Computed values

Crystal; Case; Functional; Remark; Result
a C dangling bond (backed by three Si) near the interface of SiO2 on the polar faces of 4H-SiC; 0.8 Å into the 4H-SiC from interface 2, the C face, (000-1), of 4H-SiC against SiO2, total charge 0, reaction: C• + H2 → C-H + H; DFT (r2SCAN); "one path at one site in one model; the products have a lower arrangement; the same calculation in HSE06 missed its lab check"; "backward barrier 0.14 eV; E_FS − E_IS -0.09 eV"
stepped Si(001)-(2×1) with rebonded SB steps, H-terminated except at the reaction site; reaction GeH4(g) → GeH3* + H* (dissociative adsorption) at two neighbouring rebonded atoms at a step's foot (bare Si and bare Si), 4.73 nm² surface cell; r2SCAN+rVV10; "this method missed its lab check on barriers; other bonds change too; the product isn't quite the equation's"; reverse activation barrier E_a(rev) 1.17 eV
amorphous SiO₂ with 4.1 × 10¹⁴ Si-CH₃ groups/cm²; etch step (*O)3Si(CH3) + HF(g) + NH3(g) → (*O)3SiF + CH4(g) + NH3(g) (HF replacing CH3, with NH3 as the proton's relay), Si site with initial Si-O bond lengths of 1.61, 1.64 and 1.66 Å and Si-C of 1.84 Å, cleavage of the 1.84 Å bond, 1.45 nm² surface cell; rev-vdW-DF2//r2SCAN+rVV10; "r2SCAN+rVV10 missed its lab check on barriers; a higher saddle may lie on the way; may include the release of crowding strain; one patch of a glass that a learned potential made; one site of one small amorphous model; the saddle covers only a later part of the step; the saddle covers only part of the step"; transition-state energy relative to the adsorbed products 2.44 eV
O vacancy near the interface of La-doped HfO2/SiO2 on Si(001); 4.8 Å into the amorphous HfO2 from interface 2, the first interface of SiO2 with HfO2, total charge +1, reaction: H in the O vacancy → the vacancy + H on a nearby anion; DFT (r2SCAN); "one path at one site in one model; the products have a lower arrangement; not checked against measurements"; "backward barrier 0.51 eV; E_FS − E_IS 2.19 eV"
a Si dangling bond (backed by two O and one Si) near the interface of SiO2 on Si0.75Ge0.25(110) strained to Si; 1.4 Å into the amorphous SiO2 from interface 1, total charge 0, reaction: Si-H + HF → Si-F + H2; hybrid DFT (HSE06); "one path at one site in one model; the products have a lower arrangement; not checked against measurements"; "backward barrier 2.06 eV; E_FS − E_IS -0.51 eV"
otherwise H-covered Si(110); "reaction SiH2CH3* + H* → SiH2* + CH4(g) (elimination from an adsorbed fragment; the group's CH3 leaves with the other site's H) at two bonded surface atoms (Ge-SiH2CH3 and Ge-H), 1.25 nm² cell"; RPBE//r2SCAN+rVV10; "not checked against measurements; the path's product lies well above the lowest"; transition-state energy relative to the adsorbed products 1.10 eV
a Ga dangling bond (backed by two Sb and one O) near the interface of Al2O3 on Ga-terminated GaSb(001); 0.2 Å into the GaSb from interface 1, the upper cation-terminated (001) face of GaSb against Al2O3, total charge 0, reaction: Ga• + H2 → Ga-H + H; LC-ωPBE; "one path at one site in one model; the released atom ends up bonded, not free; the products have a lower arrangement; not checked against measurements"; "backward barrier 1.65 eV; E_FS − E_IS 0.06 eV"
β-Si3N4(0001) with 6.0 NH2 and 6.0 NH per nm²; etch step (*N)2(*NH)Si(NH2) + HF(g) → (*N)2(*NH)SiF + NH3(g) (HF replacing NH2, with a neighbouring group of the surface as the proton's relay), 1.50 nm² cell; rev-vdW-DF2//r2SCAN+rVV10; "r2SCAN+rVV10 missed its lab check on barriers; a higher saddle may lie on the way; the saddle covers only a later part of the step; the saddle covers only part of the step"; E_TS − E_products(ads) 2.12 eV
N vacancy near the interface of Si₃N₄ deposited on the polar faces of GaN; 3.9 Å into the GaN from interface 1, the Ga face, (0001), of GaN against Si3N4, total charge +2, reaction: H in the N vacancy → the vacancy + H on a nearby anion; hybrid DFT (HSE06); "one path at one site in one model; a higher saddle may be missing; the products have a lower arrangement; not checked against measurements"; backward barrier 1.11 eV
a Si dangling bond (backed by two Si and one O) near the interface of SiO2 on Si(001) (model 3); 0.7 Å into the Si from interface 2, total charge 0, reaction: Si• + H2O → Si-OH + H; HISS; "one path at one site in one model; the released atom ends up bonded, not free; an end point may not be fully relaxed; more than one step, with one saddle converged; the path dips below its end; not checked against measurements"; backward barrier 0.91 eV
N dangling bond (backed by three Ga) near the interface of Si3N4 on the polar faces of Al0.25Ga0.75N; 0.9 Å into the Al0.25Ga0.75N from interface 2, the N face, (000-1), of Al0.25Ga0.75N against Si3N4, total charge 0, reaction: N• + H2 → N-H + H; HISS; "one path at one site in one model; the released atom ends up bonded, not free; not checked against measurements"; backward barrier 1.19 eV
V_O near the a-HfO₂/a-In₃GaZn₂O₈ interface; 6.3 Å into the amorphous In3GaZn2O8 from interface 2, total charge +2, reaction: H in the O vacancy + H on a nearby anion → the vacancy + H2; HISS; "one path at one site in one model; an end point may not be fully relaxed; the end is hardly a minimum; the products have a lower arrangement; not checked against measurements"; "backward barrier 0.02 eV; E_FS − E_IS 1.45 eV"
host O atom near the interface of a-SiO₂ on a-InGaZnO₄; 4.3 Å into the amorphous InGaZnO4 from interface 2, total charge +1, reaction: O-H → H on another O, sought towards the channel's middle; HISS; "one path at one site in one model; the products have a lower arrangement; not checked against measurements"; "backward barrier 0.58 eV; E_FS − E_IS -0.16 eV"
Si DB (back bonds: 2 Ge, 1 O) near the HfO₂/SiO₂/Si₀.₇₅Ge₀.₂₅(001) interface (Si₀.₇₅Ge₀.₂₅ pseudomorphic to Si); 0.4 Å into the Si0.75Ge0.25 from interface 4, the lower (001) face of Si0.75Ge0.25 against SiO2, total charge +1, reaction: Si-H → bare Si + H in a nearby bond; hybrid DFT (HSE06); "one path at one site in one model; this method missed its lab check"; backward barrier 1.00 eV